Computed values

Q: What does r2SCAN, static, by perturbation theory give for orthorhombic TiRb2NF3 in Imm2, #44?
A: The static powder SHG coefficient is 8.09 pm/V and the zero-frequency NLO coefficient d for co-polarized fields, maximized over direction is 14.60 pm/V.

Q: What does r2SCAN, static, by perturbation theory give for orthorhombic VLiCs2O4 in Pmn21, #31?
A: The static powder SHG coefficient is 3.15 pm/V and the zero-frequency NLO coefficient d for co-polarized fields, maximized over direction is 4.33 pm/V.

Q: What does r2SCAN, static, by perturbation theory give for rhombohedral RbSiH3 in R3m, #160?
A: The static powder SHG coefficient is 2.80 pm/V and the zero-frequency NLO coefficient d for co-polarized fields, maximized over direction is 3.57 pm/V.

Q: What does PBEsol, static, by perturbation theory give for orthorhombic TiAlKO4 in Pnn2, #34?
A: The static powder SHG coefficient is 2.03 pm/V and the largest zero-frequency second-harmonic coefficient d for co-polarized fields is 3.07 pm/V.